Within HSE06 hybrid DFT, Ba3WO6 (Fm-3m) (pressure: 15 GPa) is found to have a me* of 0.61 m₀.

SiSe2 (P21/c) ([010] axis strained uniaxially by -3%) was studied in r2SCAN meta-GGA, where its ΔE vs. the undeformed cell equals 1.628 meV per atom and its longitudinal stress in uniaxial tension (+) or compression (−) equals -0.655 GPa.